First-principles data

When a sheet of C (+2% uniaxial strain in its plane, at right angles to a shortest lattice vector) is calculated with GGA-PBE, the lowest optical phonon at the zone centre (negative if imaginary) is 866.0 cm⁻¹. When CdZn₃Se₄ (Cm) (at 12 GPa) is calculated with GGA-PBE, the hole mass (harmonic mean over directions) is 0.297 m_e. We ran GGA-PBE on an ultrathin sheet of GaSe (gallium selenide) and found that its mean in-plane Young's modulus of the sheet is 65.93 N/m. When MgW (Cmmm) (-0.75% biaxial strain in the (001) plane) is calculated with GGA-PBE, the computed band gap is 0.00 eV.